Within DFT-r2SCAN, β-wolfram (-1% axial strain in the [111] direction) is found to have a strain energy of 1.528 meV per atom and a tension-positive uniaxial stress of -2.960 GPa.
Within PET-MAD-S 1.6 (machine-learned potential), hexagonal NaSbSr (space group P6$_3$/mmc) (+1% axial strain in the [1$\bar{1}$00] direction) is found to have a strain energy of 0.104 meV per atom and a tension-positive uniaxial stress of 0.062 GPa.
triclinic Cu$_2$SSe$_3$SnZn (space group P1) (-0.5% axial strain in the [001] direction) was studied in DFT-PBEsol, where its strain energy equals 0.132 meV per atom and its tension-positive uniaxial stress equals -0.355 GPa.
tetragonal CuDyGe$_2$Ni (space group I$\bar{4}$m2) (-4.5% axial strain in the [100] direction) was studied in MACE-MPA-0 (machine-learned potential), where its strain energy equals 12.97 meV per atom and its tension-positive uniaxial stress equals -5.344 GPa.
Mg2Ni10As3P (space group C2) (-1.5% biaxial strain in the (010) plane) was studied in CHGNet 0.3.0 (machine-learned potential), where its strain energy equals 1.549 meV per atom and its average in-plane normal stress (+ tensile, − compressive) equals -0.914 GPa.
Within SevenNet-l3i5+D3(BJ) (machine-learned potential), HfO2 (space group Pca21) (+2.25% shear strain between [010] and [001]) is found to have a strain energy of 1.453 meV per atom and a shear stress component of 1.868 GPa.
orthorhombic Bi$_2$CaSr$_2$ (space group Cmc2$_1$) (+3% biaxial strain parallel to (001), zero out-of-plane strain) was studied in DFT-r2SCAN (remark: doubtful: it relaxed to a cell whose proportions differ from the given one's by over 8%), where its strain energy equals 15.12 meV per atom and its average in-plane normal stress (+ tensile, − compressive) equals 1.964 GPa.
Within DFT-r2SCAN, Pb₃SnSeTe₂S (space group Pmm2) (under biaxial strain of +1.6% in the (001) plane, other dimensions fixed) is found to have a strain energy of 4.764 meV per atom and an average in-plane normal stress (+ tensile, − compressive) of 1.536 GPa.
Within MACE-MPA-0 (machine-learned potential), PrMo2Si2C (space group P4/mmm) (-2.25% biaxial strain in the (001) plane) is found to have a strain energy of 23.85 meV per atom and an average in-plane normal stress (+ tensile, − compressive) of -11.11 GPa.
Within DFT (LDA), Ir3Pt2Al5 (space group P4/mmm) (+2% biaxial strain in the (001) plane) (remark: doubtful) is found to have a strain energy of 6.257 meV per atom.
orthorhombic RuSiTi (space group Pnma) ([010] axis strained by +2%, remaining dimensions unchanged) was studied in DFT-r2SCAN, where its strain energy equals 5.318 meV per atom and its tension-positive uniaxial stress equals 5.853 GPa.
orthorhombic InO$_4$W (space group Cmmm) (-2% axial strain in the [010] direction) was studied in DFT-r2SCAN, where its strain energy equals 4.503 meV per atom and its tension-positive uniaxial stress equals -5.694 GPa.
cubic Ag$_3$AsO$_4$ (silver orthoarsenate) (space group P$\bar{4}$3n) (-3% biaxial strain parallel to (001), zero out-of-plane strain) was studied in PET-MAD-S 1.6 (machine-learned potential), where its strain energy equals 16.26 meV per atom and its average in-plane normal stress (+ tensile, − compressive) equals -6.520 GPa.
Within PET-OMAD-S (machine-learned potential), 1T-PdSe2 (space group P-3m1) (+2.4% shear strain between [0001] and [1-100]) (remark: doubtful: it relaxed to a cell whose proportions differ from the given one's by over 8%) is found to have a strain energy of 0.568 meV per atom and a shear stress component of 0.425 GPa.
hexagonal Ag$_2$PSbSr$_2$ (space group P$\bar{6}$m2) (biaxial ε$_∥$ = +4.5%, (10$\bar{1}$0) plane) was studied in DFT-HSE06, where its strain energy equals 27.51 meV per atom and its average in-plane normal stress (+ tensile, − compressive) equals 3.457 GPa.
Within SevenNet-l3i5 (machine-learned potential), monoclinic Sr$_3$WO$_6$ (tristrontium tungstate) (space group C2/m) (biaxial ε$_∥$ = +2%, (010) plane) is found to have a strain energy of 7.079 meV per atom and an average in-plane normal stress (+ tensile, − compressive) of 3.543 GPa.
Within PET-MAD-S 1.6 (machine-learned potential), monoclinic AsGaIn$_5$N$_5$ (space group Cm) (biaxial ε$_∥$ = +1%, (001) plane) is found to have a strain energy of 1.857 meV per atom and an average in-plane normal stress (+ tensile, − compressive) of 1.777 GPa.
Within MACE-MPA-0 (machine-learned potential), trigonal NiRh$_2$Ru$_7$ (space group P3m1) (biaxial ε$_∥$ = -3%, (0001) plane) is found to have a strain energy of 58.37 meV per atom and an average in-plane normal stress (+ tensile, − compressive) of -24.04 GPa.
trigonal BrCsO$_6$Pd (space group P312) (biaxial ε$_∥$ = +1.5%, (11$\bar{2}$0) plane) was studied in PET-OMat-S (machine-learned potential), where its strain energy equals 2.256 meV per atom and its average in-plane normal stress (+ tensile, − compressive) equals 1.375 GPa.
Lu6Se5 (space group C2/m) (+1.6% biaxial strain in the (001) plane, other dimensions held) was studied in PET-OMat-S (machine-learned potential), where its strain energy equals 5.669 meV per atom and its average in-plane normal stress (+ tensile, − compressive) equals 2.323 GPa.
Within SevenNet-0 (machine-learned potential), tetragonal In$_4$Ni$_3$Sn (space group P4mm) (+2.25% axial strain in the [110] direction) is found to have a strain energy of 1.344 meV per atom and a tension-positive uniaxial stress of 1.011 GPa.
Cu4Ag2PdIn3Sn2 (space group Pm) (+3% uniaxial strain along [001], other dimensions held) was studied in DFT-r2SCAN (remark: doubtful), where its strain energy equals 4.969 meV per atom.
Within rigid-ion Morse (force field), BaCaAl₄O₈ (space group Pm) (under biaxial strain of -2.25% in the (100) plane, other dimensions fixed) is found to have a strain energy of 12.22 meV per atom and an average in-plane normal stress (+ tensile, − compressive) of -8.382 GPa.
orthorhombic Co$_2$Fe$_2$Mn (space group Fmm2) (under +2.25% shear between [010] and [001]) was studied in MEAM (force field), where its strain energy equals 0.391 meV per atom and its shear stress component equals 0.481 GPa.
Within PET-MAD-S 1.6+D3(BJ) (machine-learned potential), rhombohedral Be$_3$S$_5$Se$_2$Zn$_4$ (space group R3m) (under +2.25% shear between [1$\bar{1}$00] and [0001]) is found to have a strain energy of 1.040 meV per atom and a shear stress component of 0.819 GPa.
Within Tersoff (force field), GeSi5 (space group P3m1) (+2.4% uniaxial strain along [11-20]) is found to have a strain energy of 5.186 meV per atom and a tension-positive uniaxial stress of 3.414 GPa.
Within PET-OMAD-S (machine-learned potential), In2Ga3As4Sb (space group I-4m2) (+2% uniaxial strain along [100], other dimensions held) is found to have a strain energy of 2.989 meV per atom and a tension-positive uniaxial stress of 1.805 GPa.
triclinic Ge$_4$P$_4$Ru (space group P1) ([100] axis strained by -2.25%, remaining dimensions unchanged) was studied in MACE-MPA-0+D3(BJ) (machine-learned potential), where its strain energy equals 4.578 meV per atom and its tension-positive uniaxial stress equals -3.708 GPa.
Within DFT-r2SCAN, monoclinic GaNbO$_4$ (gallium orthoniobate) (space group C2/m) ([100] axis strained by +1.5%, remaining dimensions unchanged) is found to have a strain energy of 2.203 meV per atom and a tension-positive uniaxial stress of 3.888 GPa.
Within PET-MAD-S 1.6 (machine-learned potential), tetragonal Bi$_2$NbSi$_2$Zr (space group P4mm) (-1.2% axial strain in the [001] direction) is found to have a strain energy of 0.779 meV per atom and a tension-positive uniaxial stress of -1.076 GPa.
CrAl3 (space group I4/mmm) (+1% uniaxial strain along [001]) was studied in MACE-MPA-0 (machine-learned potential) (remark: not the ground state), where its strain energy equals 0.585 meV per atom and its tension-positive uniaxial stress equals 1.266 GPa.
orthorhombic Al$_3$As$_2$GaP$_2$ (space group Amm2) (biaxial ε$_∥$ = -2.4%, (010) plane) was studied in GFN1-xTB (tight binding), where its strain energy equals 10.58 meV per atom and its average in-plane normal stress (+ tensile, − compressive) equals -3.280 GPa.